Bi2Te2Se, 2D sheet, +2.4% biaxial strain in its plane / PBE+D3 / CBM depth below vacuum: 4.9 eV
In4GaSb3N2 (Imm2) / SCAN (remark: doubtful: it includes the strain energy of another functional's geometry) / formation enthalpy: 0.0 eV atom⁻¹
Al6GaNAs6 (#8) / r2SCAN / hole effective mass (harmonic mean over directions): 0.349 m_0
ScTaB4 (scandium tantalum boride) (#47), -0.5% biaxial strain in the (001) plane / PBE / distance from boron to the furthest atom in its first coordination sphere: 1.813 Å / strain perpendicular to the (001) plane: 0.153 %
intermetallic MnFe2 (#164), +0.75% biaxial strain in the (0001) plane / PBE / net magnetic moment μ: 1.7 μB/atom
Pb2Cs2Br3I3 (#65) / PBE / m_e*: 0.16 m_0
intermetallic Sr2Pt5Cd5 (#38) / PET-OMAD-S (machine-learned potential) / formation enthalpy: -0.5 eV atom⁻¹
CsCl-type cesium bromide, -2.4% biaxial strain in the (110) plane / PBEsol / static dielectric constant κ: 7 [experimental value: unstrained CsBr (Pm-3m): static permittivity = 6.67]
HfNbN2 (hafnium niobium nitride) (#187), +1.5% biaxial strain in the (0001) plane / PBEsol / DOS near E_F (about ±0.2 eV): 0.403 states/eV per atom / average electron speed at the Fermi level: 4.325 10⁵ m/s
lead metastannate (#221), on the lattice of BaSnO3 / PBE (remark: without LO-TO splitting) / top zone-centre optical mode: 572 cm^-1
Zr3Ge2SiN8 (Pm) / PET-OMat-S (machine-learned potential) / wavenumber of the lowest-lying optical phonon at the Brillouin zone centre (negative if imaginary): -194.2 cm^-1
ε-bismuth trioxide, +1% biaxial strain in the (100) plane / PBE+D3 / calculated band gap E_g: 2.3 eV [experimental value: unstrained Bi2O3 (P21/c): band gap = 2.8 eV (approximate)]
TiHfSnPbO6 (#216) / HSE06 (remark: doubtful: the step to a band edge, which was taken from another method's bands, may not hold here) / calculated minimum direct band gap: 3.591 eV
HgCdSeTe (#156) / PBE / formation enthalpy: -0.4 eV atom⁻¹
Pb2Cs2Cl3Br3 (#8), +0.8% biaxial strain in the (100) plane / LDA / m_e*: 0.26 m_0
Co2SbAsS2 (#4), -1.6% biaxial strain in the (001) plane / PBE / calculated minimum direct band gap: 0.762 eV
MnFeNi2 (Cmmm), +1.2% biaxial strain in the (100) plane / PET-OMat-S (machine-learned potential) / strain energy per atom: 2.870 meV per atom / mean biaxial stress (tension positive): 3.266 GPa
Ga5Sb4As (#119) / rSCAN / calculated band gap E_g: 0.3 eV [experimental value: GaAs0.2Sb0.8 (alloy, F-43m): band gap = 0.68 eV (polycrystal, 300 K, optical)]
AuNaB2Te4 (#97) / PBE+D3(BJ) / DOS near E_F (about ±0.2 eV): 0.238 states/eV per atom
Cd2STe (#156), +3% biaxial strain in the (0001) plane, other dimensions held / r2SCAN / wavenumber of the lowest-lying optical phonon at the Brillouin zone centre (negative if imaginary): 36.70 cm^-1
GeSe, sheet / PBEsol (remark: doubtful) / m_e*: 0.12 m_0
face-centered cubic iridium / PBE / B_0: 350 GPa [experimental value: bulk modulus = 370 GPa (polycrystal, 298 K)]
Cd4SeTe3 (#8), +2.4% biaxial strain in the (100) plane, other dimensions held / Stillinger-Weber (force field) / strain energy per atom: 12.02 meV per atom / mean biaxial stress (tension positive): 2.384 GPa
K2TaNbO6 (potassium tantalum niobium oxide) (#160) / LDA / cell volume per atom: 12 Å^3/atom